1. wurtz-kesterite Li2ZnGeSe4, Pb-for-Li substitution (Pb_Li) (site 1 of 2), on 1 of 8 sublattice sites: vdW-DF3-opt1 (remark: doubtful: it includes the strain energy of another functional's geometry) energy of substitution 2.47 eV